DFT results

With mBEEF, we obtain for YSc2InN4 (C2/m) a calculated widest gap near the Fermi level of 1.347 eV and a calculated gap between filled and empty levels of 1.347 eV.
Calculations on FeCu4Se2S2 (Fmm2, no. 42) with HSE06 yield a calculated band gap of 0.00 eV.
With PET-MAD-S 1.6 (machine-learned potential), we obtain for Al on the Si site (6-fold site) in SrAu3Si2 (P-1, no. 2) (substitution level 1/8) a substitution energy of -0.59 eV.
With rev-vdW-DF2, we obtain for the (100) surface of Nb5Pd2 (I4/mmm) (6.6 Å film) (remark: doubtful: it includes the strain energy of another functional's geometry) a surface energy of 2.67 J/m².
Calculations on a (110) film of barium vanadium trisulfide (around 11 angstroms thick, outermost sulfur swapped out for selenium) with PBEsol yield a magnetic moment of 0.09 μB per atom.
Calculations on Se on the O site (next to 4 Sc) in scandium dioxide (C2/m, no. 12) (substitution level 1/16) with r²SCAN+D3(BJ)-ATM yield a substitution energy of 6.61 eV.
With LDA, we obtain for a (110) film of MgZnTe2 (about 11 Å thick) a calculated band gap of 2.00 eV.
With r²SCAN, we obtain for a (101) film of Ta2Al (around 10 angstroms thick, outermost aluminum swapped out for cobalt) a work function of 4.26 eV.
With HSE06, we obtain for NaCuBrI (P3m1, no. 156) a lattice constant a of 4.450 Å, a lattice constant c of 7.434 Å, a density of 3.822 g/cm³, a mean distance to the nearest neighbour of 2.620 Å and a shortest distance between two atoms of 2.515 Å.
With r²SCAN, we obtain for La5TlS4 (I4/m, no. 87) a density of states within about 0.4 eV of the Fermi level of 0.452 states/eV per atom.
With TM, we obtain for the (001) surface of Sc2GaSn3 (I41/amd) (7.5 Å film) a calculated band gap of 0.00 eV.
With r²SCAN, we obtain for FeCo2Ni4 (R3m, no. 160) a density of states within about 0.2 eV of the Fermi level of 0.919 states/eV per atom, a spin polarisation near the Fermi level of -70.41 % and a largest spin moment on one atom of 2.878 μB.
With r²SCAN+SOC, we obtain for the (110) surface of RuPdGa2 (Fm-3m) (10.7 Å film) a work function of 4.85 eV.
With r²SCAN, we obtain for Sn on the Ga site in BaSrGa4O8 (Imm2, no. 44) (substitution level 1/8) a net spin moment of the cell of 1 μB and a largest spin moment on one atom of 0.159 μB.
Calculations on Hf3ZrRu4Co16 (P-43m) with r²SCAN yield a magnetic moment of 1.27 μB per atom.
Calculations on the (001) surface of Co3Si (Cmcm) (10.9 Å film) with BLYP (remark: doubtful) yield a spin polarisation near the Fermi level of -32.86 %.